Simulation summary

DFT-PBEsol gives BiSbS3 [C2] (+1% biaxial strain in the (001) plane) a longest distance from Bi to its first shell of neighbours of 2.873 Å and a strain normal to the (001) plane of -0.240 %. PBE+D3(BJ) predicts that In5GaSbBi5 [Pmm2] (-1% uniaxial strain along [010]) has a longest distance from Bi to its first shell of neighbours of 3.133 Å and a mean transverse strain of 0.393 %. DFT-PBE predicts that AgInBi$_{2}$ [Immm, orthorhombic] (+2% (001) biaxial strain) has a longest distance from Bi to its first shell of neighbours of 3.611 Å and a strain normal to the (001) plane of -2.773 %. DFT-r2SCAN predicts that NaBiTi2O6 [C2/m] (+2% biaxial strain in the (100) plane) has a longest distance from Bi to its first shell of neighbours of 2.381 Å and a strain normal to the (100) plane of -1.677 %. DFT-r2SCAN gives Sr$_{2}$ZnBi$_{2}$ [Ibam, orthorhombic] (uniaxial strain ∥ [001]: -1.2%) a longest distance from Bi to its first shell of neighbours of 2.825 Å and a mean transverse strain of 0.254 %. DFT-PBE gives Ba$_{2}$BiTaO$_{6}$ [Pmm2, orthorhombic] (uniaxial strain ∥ [001]: +1%) a longest distance from Bi to its first shell of neighbours of 2.459 Å and a mean transverse strain of -0.339 %. DFT-PBEsol gives AuCo$_{2}$BiO$_{4}$ [C2/m, monoclinic] (-2% (001) biaxial strain) a longest distance from Bi to its first shell of neighbours of 2.301 Å and a strain normal to the (001) plane of 1.664 %. PBE+D3(BJ) predicts that Bi$_{2}$Sb$_{2}$STe$_{5}$ [Pm, monoclinic] (uniaxial strain ∥ [100]: +4.5%) has a longest distance from Bi to its first shell of neighbours of 3.277 Å and a mean transverse strain of -1.548 %. DFT (LDA) predicts that Ta2Nb2AsBi3 [C2] (+2% biaxial strain in the (001) plane) has a longest distance from Bi to its first shell of neighbours of 2.961 Å and a strain normal to the (001) plane of -0.861 %. PBE+D3(BJ) gives BiSb$_{3}$SeTe$_{5}$ [Cm, monoclinic] (-3% (100) biaxial strain) a longest distance from Bi to its first shell of neighbours of 3.128 Å and a strain normal to the (100) plane of 3.270 %. DFT-PBE predicts that Bi$_{3}$V$_{3}$N$_{8}$ [Pm, monoclinic] (uniaxial strain ∥ [100]: -0.8%) has a longest distance from Bi to its first shell of neighbours of 2.310 Å and a mean transverse strain of 0.162 %. DFT-PBEsol predicts that BiPO$_{4}$ [Cmcm, orthorhombic] (+0.75% (010) biaxial strain) has a longest distance from Bi to its first shell of neighbours of 2.669 Å and a strain normal to the (010) plane of -0.349 %.